First-principles data

formula & theory & B$_0$ [GPa] \\
\hline
Ruddlesden–Popper Sr$_4$Ti$_3$O$_{10}$ & r2SCAN+rVV10 & 167 \\